Task: estimate the ωB97M-V//PBE0-D3(BJ) result for the gas-phase reaction SiH3(NHiPr) → SiH4 + HN=CMe2 (remark: not checked against measurements).
Answer: enthalpy change of the reaction at 298 K 120.6 kJ/mol, Gibbs energy change on reaction at 298 K and 1 bar 79 kJ/mol, Gibbs energy change on reaction at 500 K and 1 bar 49 kJ/mol and Gibbs energy change on reaction at 700 K and 1 bar 21 kJ/mol

Q: What does r2SCAN+rVV10 on rescaled r2SCAN geometries give for hydrogen trapped by the rhodium vacancy in rhodium monosilicide (RhSi) [Pnma] (H coordinated by 1 Rh and 1 Si) (remark: not checked against measurements)?
A: The binding energy of interstitial hydrogen to the vacancy excluding ZPE (positive for attraction) is 0.52 eV and the H–vacancy binding energy (relative to interstitial H, positive for attraction, with r2SCAN ZPE correction) is 0.48 eV.

Task: estimate the r2SCAN + Landauer transport result for the Σ5 (001) twist grain boundary in bcc W (remark: this method missed its lab check; may not be converged).
Answer: resistance-area product 2.01 fΩ m², ⟨R⟩, average electron reflection probability 64.0 % and areal Landauer conductance 0.3180 ×10¹⁵ S/m²

Q: What does LAK on r2SCAN geometries give for a Ga atom (bonded to 4 O; 3.68 Å from the defect) at interstitial H (charge -1; as H on metal; nearest metals Zn at 1.6 Å, Zn at 1.8 Å, Zn at 3.3 Å, Ga at 3.4 Å and Ga at 3.7 Å) in amorphous InGaZnO4 of low density (5.24 g/cm³) (remark: such values missed their lab check; a learned potential made the glass; usually not the lowest form at this charge)?
A: The quadrupole interaction constant C_Q of the ⁷¹Ga nucleus is -10.4 MHz.